DFT results

1. Ge₆O [P-31m]: LDA (remark: doubtful) density of electronic states g(E) within roughly 0.2 eV on either side of the Fermi level 0.450 states/eV per atom
2. H₄NiNBr₃ [P6₃]: LAK maximum atom-resolved spin moment 1.561 μB
3. SnPt2SSe5 [P3m1], -1.2% biaxial strain in the (0001) plane: rev-vdW-DF2 atomic volume 22 Å3/atom
4. sodium antimonate [Cmcm], [010] axis strained uniaxially by +2%: r2SCAN (remark: doubtful) harmonic mean of the directional hole effective masses 1.490 mₑ
5. Zr₂S₂SeTe [Cm], under 1 GPa pressure: mBEEF density of electronic states g(E) within roughly 0.2 eV on either side of the Fermi level 0.077 states/eV per atom
6. CsKTeSe [P3m1], +1.2% uniaxial strain along [11-20]: LDA (remark: doubtful) harmonic mean of the directional hole effective masses 1.268 mₑ
7. intermetallic Pt₂Pb₃ [P-3m1]: r2SCAN atomic volume 24 Å3/atom
8. Hf2CN [C2/m], at 1.5 GPa: r2SCAN reflectivity R(λ = 589 nm) 43.44 %, index of refraction n for 589 nm light 0.952, k at 589 nm 1.709, index of refraction n for 193 nm light 2.506, k at 193 nm 1.784
9. ZrHfSeO₅ [Pm]: HSE06+D3(BJ) (remark: doubtful: it includes the strain energy of another functional's geometry) heat of formation -2.5 eV/atom
10. Pb₄Mg₄Te₃SSe₄ [P1]: HSE06 calculated electronic band gap 1.1 eV
11. intermetallic CdGa₃ [Cmmm]: BEEF-vdW atomic volume 21 Å3/atom
12. intermetallic Mo₄RhPt [F-43m]: r2SCAN (remark: doubtful) mass density 11.98 g/cm³